Calculated properties

GGA-PBEsol run on In3Al4P3As4 (R3m), -1.6% uniaxial strain along [0001] finished: mean lateral strain ε_lat = 0.377 %
GGA-PBEsol run on CaLa₂HfZn₄ intermetallic (R3̄m), -1% uniaxial strain along [0001] finished: mean lateral strain ε_lat = 0.246 %
GGA-PBEsol run on anti-NiAs-type NbN, +3% uniaxial strain along [0001] finished: mean lateral strain ε_lat = -0.599 %
GGA-PBEsol run on K₆ZnS₄ (potassium zinc sulfide) (P6₃mc), -1.5% uniaxial strain along [11-20] finished: mean lateral strain ε_lat = 0.459 %